Simulation summary

Q: What does r²SCAN+rVV10 give for the band of the bend of SiH bonded to two C and Si (the higher in wavenumber of 2 such; one mode per cell) at the reacting site after the step CH3(g) + H* → CH4(g) (at a surface Si atom) on H-covered 3C-SiC(001)-2×1 (1.5 nm² surface cell) (remark: not checked against measurements; the product may have lower forms; less sure, as it couples to atoms that were held)?
A: The out-of-plane IR intensity per cell is 0.0 km/mol.

Task: estimate the DFT-PBEsol result for polar orthorhombic (Pca21) Hf0.5Zr0.5O2 with Tm on 6.25% of the cation sites and compensating vacancies on 1.56% of the O sites (stress-free, one quasi-random Hf15Zr15Tm2O63 cell, uniform polarization reversal with the polar and spacer layers swapping roles) (remark: the same calculation in r2SCAN+rVV10 missed its lab check; real films switch at far lower fields).
Answer: theoretical intrinsic coercivity from the steepest slope of the polarization-reversal path, forward 10.2 MV/cm and intrinsic coercive field from the maximum slope of the switching path, backward 9.0 MV/cm

Q: What does HSE06-D3//r²SCAN+rVV10 give for SiH2(NHtBu)2 adsorbed on fluorinated bixbyite Y2O3(111), with 3.1 bridging F per nm² (molecularly adsorbed at 0.52 per nm²) (remark: not checked against measurements)?
A: The adsorption energy E_ads (negative = exothermic) is -2.48 eV.

Task: estimate the r²SCAN+rVV10 result for Si at the coherent interface of Cu(111) with two sheets of h-BN (substituting on the most compressed Cu site, one solute atom per 0.66 nm², matched at 1:1 surface cells, rotated by 0°, BN strained by 0.7% and 0.7%) (remark: not checked against measurements; an idealized interface, with no sites tried inside the BN).
Answer: solute binding energy relative to a substitutional site in bulk Cu, negative if bound 0.13 eV

Q: What does RPBE on r²SCAN+rVV10 geometries give for a metal-ferroelectric-metal stack of (001)-oriented P4mm PbZr₀.₅Ti₀.₅O₃ and Ir(001) electrodes at zero bias (17 cation planes thick, ending in PbO, ordered alloy, fcc Ir strained to fit the film, abrupt single-domain model) (remark: not checked against measurements)?
A: The E⊥ in the film (normal to the film plane, negative if opposing P) is 0.2 MV/cm.

Task: estimate the DFT-r2SCAN result for a defect pair of O on the P site and Be on the In site in zinc-blende InP in F4̄3m (charge 0, C3v symmetry, atom: the defect's Be, with 3 P as neighbours).
Answer: ωE (stiffest axis, all other atoms clamped) 514 cm⁻¹, second-highest vibrational wavenumber from the single-atom partial Hessian (all other atoms frozen) 514 cm⁻¹ and Einstein-oscillator wavenumber ν̃_E for one atom vibrating along its axis of smallest force constant in an otherwise rigid lattice 315 cm⁻¹

Task: estimate the r²SCAN+rVV10 result for the polar orthorhombic Pca21 phase of ZrO₂ codoped with nitrogen on 1.56% and fluorine on 1.56% of the anion sites (unclamped Zr₃₂O₆₂NF supercell, homogeneous polarization inversion that interconverts the polar and nonpolar layers) (remark: not checked against measurements).
Answer: polarization reversal barrier 54.5 meV per formula unit, energy difference between the reversed and initial states at fixed dopant positions 25.6 meV per formula unit and spontaneous polarisation along c, taken as half the switched charge 52.6 μC/cm2

Q: What does DFT-r2SCAN give for a Si dangling bond (backed by three N) with added CH3 near the interface of Si3N4 on the polar faces of GaN (1.0 Å into the amorphous Si3N4 from interface 2, the N face, (000-1), of GaN against Si3N4) (remark: one site in one model; the site was built around H, so may be tight; a lower structure may be missing; not checked against measurements)?
A: The CH₃-radical binding energy (bound if >0), q = 0 before and after binding is 2.57 eV, the energy released on binding a free CH₃ radical, EF at the VBM of GaN is 0.20 eV, the Eb relative to an isolated CH₃ radical (positive if bound), EF at midgap of GaN is 1.38 eV and the Eb(CH₃) relative to the isolated CH₃ radical, Eb > 0 if bound, EF = EC of GaN is 2.56 eV.

Task: estimate the DFT-r2SCAN result for a Zn atom (bonded to 4 O; 3.43 Å from the defect) at an O vacancy holding one H (charge +1; as H on metal; the missing O was bonded to 1 Ga and 3 Zn; nearest metals Ga at 1.8 Å, Zn at 2.0 Å, Zn at 2.3 Å, Zn at 3.1 Å and Ga at 3.4 Å) in amorphous Ga-Zn oxide (Ga:Zn = 1:2) (remark: such values missed their lab check; a learned potential made the glass; includes a lasting rearrangement of the glass).
Answer: ⁶⁷Zn NMR quadrupolar coupling parameter C_Q 20.8 MHz and asymmetry parameter η of the electric field gradient tensor 0.84

Task: estimate the rev-vdW-DF2 result for the reaction NiCp(NO)* → Ni(NO)* + (Cp)* on Ni-terminated δ-Ni2Si(100) (axes b < a < c) precovered with 5.7 CH3 per nm² (supercell area of 1.05 nm²) (remark: the layer rearranges into a higher form than its reference, and a lower one may exist).
Answer: d(Ni–C) at the transition state for the bond being cleaved 2.56 Å, ν_imag of the transition state (magnitude, slab frozen) 77 cm⁻¹, net adsorbate charge at the transition state from Bader analysis -0.20 e and ΔE_ZPE‡ for the forward reaction -0.06 eV

Task: estimate the optB86b-vdW on r²SCAN geometries result for solute W atoms in ScAl in Pm3̄m (chemical potentials bounded by the elemental phases or spontaneous vacancy formation, competing compounds not considered) (remark: the same calculation in r2SCAN missed its lab check; this route is in doubt).
Answer: activation energy for Sc-vacancy-mediated diffusion at equilibrium under Sc-rich conditions, referenced to the most stable site 5.11 eV, equilibrium activation energy Q for diffusion via Al vacancies in the Sc-rich limit, measured from its lowest-energy site 3.45 eV, equilibrium activation energy Q for diffusion via Sc vacancies in the Al-rich limit, measured from its lowest-energy site 2.25 eV and activation energy for Al-vacancy-mediated diffusion at equilibrium under Al-rich conditions, referenced to the most stable site 4.40 eV

Q: What does PBEsol on HSE06 geometries give for a defect pair of Mg on the Ga site and Al on the Ga site in hexagonal GaN (charge 0, spin 1/2, about C1 symmetry, nucleus: N with 3 Ga at 1.90 to 1.91 Å and 1 Mg at 2.04 Å, 3.34 Å from the atom with the most spin) (remark: may not be the lowest state of this charge; not fully relaxed; the cell is far too small for this state; not a gapped ground state in this method)?
A: The ¹⁴N isotropic hyperfine coupling constant is 0.59 MHz, the ¹⁴N anisotropic hyperfine constant b (A∥ = a + 2b) is 1.21 MHz, the ¹⁴N quadrupole coupling constant e²qQ/h is -1.75 MHz and the integrated spin magnetization in the atom's Voronoi volume is 0.031 electrons.

Q: What does DFT-r2SCAN give for H_i close to the Si(001)–Al₂O₃ boundary (0.1 Å into the Si from interface 1, the upper (001) face of Si against Al2O3, bonded to 1 O at charge +1, bonded to 1 Si at charge -1) (remark: one site in one model; shallow levels aren't counted)?
A: The equilibrium trap charge state with EF at Ev of Si is 1 e and the q(EF = EC), Si is -1 e.

Q: What does DFT-r2SCAN give for a Zn atom (neighbours O at 1.96, 1.96, 2.02 and 2.04 Å; nearest metal Zn at 3.10 Å; 2.66 Å from the defect) at interstitial H (charge +1; as a hydroxyl; nearest metals Zn at 2.4 Å, Zn at 2.4 Å, Zn at 2.5 Å, Zn at 2.6 Å and Zn at 2.7 Å) in amorphous In-Zn mixed oxide with a molar In-to-Zn ratio of 1:5 (remark: such values missed their lab check; a learned potential made the glass; includes a lasting rearrangement of the glass)?
A: The ⁶⁷Zn NMR quadrupolar coupling parameter C_Q is -14.5 MHz and the asymmetry parameter η of the electric field gradient tensor is 0.77.

Q: What does r²SCAN+rVV10//rev-vdW-DF2 give for the surface reaction CHCHCCHCHCHCC(ads) + O(ads) → CHCHCCCHCHCC(ads) + OH(ads) on Rh(100) (remark: not checked against measurements)?
A: The ΔrE for separately adsorbed species is 0.29 eV.

Task: estimate the DFT-r2SCAN result for C on the O site in hexagonal La₂O₃ in P3̄m1 (net spin moment: 1 μB for charge +1, 2 μB for charge 0, metastable defect configuration for charge 0) (remark: one charge is never the lowest (negative U)).
Answer: ΔQ in the one-dimensional configuration coordinate diagram (+1/0) 4.34 amu^½ Å and largest single-atom relaxation between charge states +1 and 0 0.34 Å

Task: estimate the ωB97M-V/SMD//B3LYP-D4 result for the aqueous oxidation of the Ge-Si bond of GeH2F-SiH3 (a cluster model of SiGe) by peracetic acid (3 further explicit waters, etchant at 1 mol/L, multistep oxidation) (remark: this method missed its lab check; ωB97M-V's barriers for Ge and SiGe are far above those from measured etch rates).
Answer: gas-phase electronic term ΔE‡_gas of the Gibbs energy of activation at 25 °C 27.6 kJ mol⁻¹, continuum solvation correction ΔΔG_solv to the free-energy barrier at 25 °C 10.5 kJ mol⁻¹, contribution of the zero-point energy change to the free energy of activation at 25 °C 1.2 kJ mol⁻¹, thermal enthalpy term ΔH‡_therm of the Gibbs energy of activation at 25 °C -1.1 kJ mol⁻¹ and entropic barrier −TΔS‡ at 25 °C 53.5 kJ mol⁻¹

Q: What does LAK on r²SCAN geometries give for an O atom (bonded to 2 In and 1 Ga; 2.84 Å from the defect) at an O vacancy holding two H (charge +2; as one H on metal and a hydroxyl; the missing O was bonded to 2 In and 1 Ga; nearest metals Ga at 1.9 Å, In at 2.3 Å, In at 2.4 Å, In at 3.4 Å and Ga at 3.5 Å) in amorphous In-Ga mixed oxide with a molar In-to-Ga ratio of 1:2 (remark: such values missed their lab check; a learned potential made the glass; includes a lasting rearrangement of the glass)?
A: The ¹⁷O quadrupolar coupling constant C_Q is 5.25 MHz.

Q: What does DFT-r2SCAN give for an O atom (bonded to 2 In and 1 Ga; to 3 In and 1 Ga without the defect; 3.84 Å from the defect) at an O vacancy (charge +2; the missing O was bonded to 2 In, 1 Ga and 1 Zn; nearest metals In at 2.3 Å, In at 2.3 Å, Ga at 2.3 Å, Zn at 2.4 Å and Ga at 3.6 Å) in a-In–Ga–Zn–O with cation ratio In:Ga:Zn = 3:2:1 (remark: not checked against measurements; a learned potential made the glass; includes a lasting rearrangement of the glass; without the cell's charged background, about 0.2 eV higher per unit of positive charge; with the core hole its sign may differ)?
A: The initial-state oxygen 1s core-electron binding energy minus its mean value in the film without defects is -0.20 eV and the defect-induced initial-state shift in the O 1s binding energy of the same atom is -0.86 eV.

Q: What does ωB97M-V//r²SCAN+rVV10 with a CCSD(T) cluster correction give for the ligand transfer F* + In(CH3)3 → CH3* + InF(CH3)2, which hands CH3 to a top Si atom (originally bonded to 3 N and 1 F) on F/NH-terminated β-Si₃N₄(0001) (6.0 F/nm², 6.0 NH/nm²) (1.50 nm² supercell) (remark: r2SCAN+rVV10 missed its lab check on barriers; a higher saddle may lie on the way)?
A: The activation energy from the adsorbed state is 1.88 eV, the relative energy of the transition state, with the separated reactants as zero is 1.29 eV, the reverse barrier height referenced to the adsorbed products is 1.59 eV and the highest overall barrier between any state and a later state, with the desorption step counted is 1.88 eV.

Q: What does PBEsol on r²SCAN geometries give for K on Ti's site in TiB2 in P6/mmm (remark: not checked against measurements; may not be converged with the cell's size)?
A: The K impurity formation energy, referenced to bulk K and bulk Ti is 9.53 eV.

Task: estimate the LAK on r²SCAN geometries result for an In atom (bonded to 6 O at 2.09 to 2.45 Å) in a-In–Ga–Zn–O with cation ratio In:Ga:Zn = 2:3:1 (defect-free quenched configuration #5) (remark: such values missed their lab check, which had only other elements; a learned potential made the glass).
Answer: ¹¹⁵In quadrupolar coupling constant C_Q 269 MHz

Q: What does PW6B95-D3(BJ)//ωB97X-D3(BJ) give for the gas-phase reaction MoOF4 + Si(OOH)(OSiH3)3 → Mo(OOSi(OSiH3)3)(OH)F4 (second reactant: a molecular model of a hydroperoxide; surface modeled: silica) (remark: not checked against measurements; the new group bends back onto the metal, which a surface may not allow)?
A: The ΔH of reaction at 298 K is 3.4 kJ mol⁻¹.

Q: What does DFT-r2SCAN give for a free-standing (111) slab, 3.12 nm thick, of AuAl₂ in Fm3̄m (atomic layers: 27, termination: Al on Au (both surfaces), as-cut outer layer spacing: 0.87 Å)?
A: The geometry-optimised interlayer separation (layers 1 and 2 from the top) is 0.693 Å, the geometry-optimised interlayer separation (layers 2 and 3 from the top) is 0.845 Å and the geometry-optimised interlayer separation (layers 3 and 4 from the top) is 1.751 Å.

Q: What does DFT-r2SCAN give for an O atom (bonded to 1 In and 2 Ga; 3.74 Å from the defect) at interstitial H (charge -1; as a hydroxyl; nearest metals Ga at 2.4 Å, Ga at 2.7 Å, In at 2.7 Å, Ga at 2.8 Å and In at 3.2 Å) in amorphous In-Ga mixed oxide with a molar In-to-Ga ratio of 1:5 (remark: not checked against measurements; a learned potential made the glass; it may ionize in a larger cell; metals trap two of the electrons, and in HSE06 such forms are almost never as stable as charge +1; without the cell's charged background, about 0.2 eV higher per unit of positive charge; with the core hole its sign may differ)?
A: The initial-state oxygen 1s core-electron binding energy minus its mean value in the film without defects is 0.04 eV and the defect-induced initial-state shift in the O 1s binding energy of the same atom is -0.08 eV.

Q: What does r²SCAN-D4/SMD//B3LYP-D4 give for the splitting of SiH₃-GeH₃ (model cluster for SiGe) at its Si–Ge bond by the OH⁻ anion together with the N(CH₃)₄⁺ cation in aqueous medium (microsolvated by 3 additional H2O, c(preassociated etchant) = 1 mol/L, associative path) (remark: this method missed its lab check; no saddle was found, so a constrained structure stands in for it; in ωB97M-V/SMD it lies below a neighboring minimum, so is no barrier from that side)?
A: The free energy of the second transition state (Si–Ge bond breaking) relative to the isolated reactants at 25 °C is 26.0 kJ mol⁻¹.

Task: estimate the ωB97M-V/SMD//B3LYP-D4 with no outer waters result for [Pb(HSO₄)(H₂O)₅]⁺ in aqueous solution (roughly octahedral, singlet, ligand bound by 1 sulfuryl O, protonated at sulfuryl O; ligand, in any protonation state: sulfate).
Answer: IAO charge on Pb 1.33 e, intrinsic atomic orbital charge on the hydrogen sulfate ligand -0.89 e, average IAO charge per water ligand 0.11 e and partial charge on the most positive H atom from intrinsic atomic orbital analysis 0.432 e

Task: estimate the DFT-HSE06 result for a defect pair of P on the Si site and N on the O site in zircon-type HfSiO₄ (charge -1, spin 1/2, about C1 symmetry, nucleus: P with 3 O at 1.55 to 1.58 Å and 1 N at 1.56 Å, part of the defect, 3.65 Å from the atom with the most spin) (remark: this charge is never the stable one; the isotropic part lacks core polarization).
Answer: smallest-magnitude principal value of the ³¹P hyperfine tensor -0.66 MHz, median-magnitude eigenvalue of A(³¹P) 0.75 MHz and ³¹P principal hyperfine coupling constant (largest in magnitude) 10.1 MHz

Task: estimate the DFT-PBEsol result for the band of the Si-O stretch of OH bonded to Si (mixed with the motion of the slab's own bonds; the lower in wavenumber of 2 such; one mode per cell) at the reacting site after the step O-SiMe3* + HfCl4 → O-HfCl3* + SiMe3Cl (earlier: SiMe3(NMe2) binds at O-H and loses NMe2 as HNMe2) on α-cristobalite SiO2(101) with 4.9 single silanols per nm² (1.6 nm² cell) (remark: not checked against measurements; the product may have lower forms).
Answer: out-of-plane IR intensity per cell 77 km/mol

Q: What does HISS give for a vacancy of Ga in zinc-blende GaSb in F-43m (net spin 2 μB at charge -1 and 1 μB at charge -2) (remark: the spin is unsure)?
A: The ΔQ in the one-dimensional configuration coordinate diagram (-1/-2) is 3.29 amu^½ Å and the largest single-atom relaxation between charge states -1 and -2 is 0.11 Å.

Q: What does DFT-r2SCAN give for a Si dangling bond (backed by three Si) with added F near the interface of HfSiO4 on Si(001) (0.7 Å into the Si from interface 1, the upper (001) face of Si against HfSiO4) (remark: one site in one model; the site was built around H, so may be tight; a lower structure may be missing; not checked against measurements)?
A: The passivation energy relative to F₂ molecules (negative if exothermic) with the Fermi level at Si midgap is -4.74 eV and the energy of the passivation reaction consuming HF and liberating 1/2 H₂, for a Fermi level in the middle of the Si gap (negative values exothermic) is -1.93 eV.

Task: estimate the rev-vdW-DF2 result for the reaction (CH3)3CNH2* → CH3C(CH2)(CH3)NH2* + H* on Ru(0001) precovered with 2.0 CH2CHCHCH2 per nm² (1.02 nm² cell).
Answer: d(C–H) at the transition state for the bond being cleaved 1.53 Å, ν_imag of the transition state (magnitude, slab frozen) 988 cm⁻¹, net adsorbate charge at the transition state from Bader analysis -0.12 e and ΔE_ZPE‡ for the forward reaction -0.18 eV